Computed values

r²SCAN run on AuCu3 on a diamond(001) substrate finished: interfacial energy γ = 3.76 J/m²
r²SCAN run on VZn3 on a H-terminated diamond(110) substrate finished: interfacial energy γ = 0.64 J/m²
r²SCAN run on Sn on a ZnTe(110) substrate finished: interfacial energy γ = 0.46 J/m²
r²SCAN run on Hf3Ge2 on an InAlAs2(110) substrate finished: interfacial energy γ = 1.08 J/m²
r²SCAN run on Sc5Sn3 on a 6H-SiC(0001) substrate finished: interfacial energy γ = 1.60 J/m²
r²SCAN run on Ca5Si3 on a Si(001) substrate finished: interfacial energy γ = 0.27 J/m²
r²SCAN run on Nb3Pt on a GaP(110) substrate finished: interfacial energy γ = 0.71 J/m²
r²SCAN run on La2Sb on an AlGaN2(10-10) substrate finished: interfacial energy γ = 0.24 J/m²
r²SCAN run on TaB on GaN(10-10) finished: interfacial energy γ = 2.00 J/m²
r²SCAN run on Zr2Co on a 4H-SiC(0001) substrate finished: interfacial energy γ = 0.52 J/m²
r²SCAN run on Zr2Si on a diamond(001) substrate finished: interfacial energy γ = 3.58 J/m²
r²SCAN run on Ag3In on a diamond(111) substrate finished: interfacial energy γ = 3.80 J/m²